First-principles data

hybrid DFT (HSE06) run on La2RuIr3 (space group P63/mmc), (10-10) face, film 14.1 angstroms in thickness (remark: doubtful: it includes the strain energy of another functional's geometry) finished: γ_surf = 1.70 J m⁻²
PET-OMat-S (machine-learned potential) run on Ru4Ni (space group Immm), (010) surface, 3.7 Å film finished: γ_surf = 2.75 J m⁻²
DFT-LDA run on Cu2AlBS4 (space group I-4), (100) face, film 12.7 angstroms in thickness (remark: doubtful: it includes the strain energy of another functional's geometry) finished: γ_surf = 1.25 J m⁻²
DFT (r2SCAN) run on MgAu6Zn5 (space group Immm), (001) face, film 6.6 angstroms in thickness finished: γ_surf = 0.93 J m⁻²
PET-OMat-S (machine-learned potential) run on Nb5Ru (space group P4/mmm), (110) face, film 9.1 angstroms in thickness finished: γ_surf = 2.16 J m⁻²
DFT (r2SCAN) run on Ta5RhPt4 (space group P4/mmm), (101) surface, 5.5 Å film finished: γ_surf = 2.61 J m⁻²
DFT (PBEsol) run on Fe2PtPdNi2 (space group P4/mmm), (101) face, film 10.2 angstroms in thickness finished: γ_surf = 2.29 J m⁻²
DFT (PBEsol) run on Tl2S2Te (space group Cmc21), (110) face, film 17.8 angstroms in thickness finished: γ_surf = 0.25 J m⁻²
MS0 run on LiCaAs (space group Pnma), (001) face, film 7.8 angstroms in thickness (remark: doubtful: it includes the strain energy of another functional's geometry) finished: γ_surf = 0.84 J m⁻²
hybrid DFT (HSE06) run on Ti2RuAu (space group P4/mmm), (110) face, film 10.7 angstroms in thickness (remark: doubtful: it includes the strain energy of another functional's geometry) finished: γ_surf = 1.82 J m⁻²
DFT (PBEsol) run on TaPt (space group Pmma), (001) face, film 10.0 angstroms in thickness finished: γ_surf = 2.63 J m⁻²
DFT (PBEsol) run on YNi4Sb2 (space group P42/mnm), (001) face, film 10.0 angstroms in thickness finished: γ_surf = 1.56 J m⁻²
DFT (r2SCAN) run on Y2PTe (space group R-3m), (11-20) face, film 6.1 angstroms in thickness finished: γ_surf = 1.20 J m⁻²
HSEsol run on FrRbO4 (space group C2/m), (010) face, film 4.3 angstroms in thickness (remark: doubtful: it includes the strain energy of another functional's geometry) finished: γ_surf = 0.18 J m⁻²
DFT (PBEsol) run on Ru5Co3 (space group P3m1), (11-20) face, film 5.3 angstroms in thickness finished: γ_surf = 3.40 J m⁻²
hybrid DFT (HSE06) run on Mn2IrN (space group P-6m2), (11-20) surface, 4.0 Å film (remark: doubtful: it includes the strain energy of another functional's geometry) finished: γ_surf = -0.25 J m⁻²